DFT results

WC predicts that a sheet of Sc<sub>4</sub>Te<sub>3</sub>Se<sub>3</sub> has a theoretical band-gap energy of 0.66 eV.